DFT results

AM05 run on SnAl₂GaRhSc₃Ge (space group #6) (remark: doubtful: it includes the strain energy of another functional's geometry) finished: ΔE_mix vs. Amm2 Sc₃RhGaAl₂Ge₂ and Amm2 Sc₃RhGaAl₂Sn₂ = 7.757 meV per atom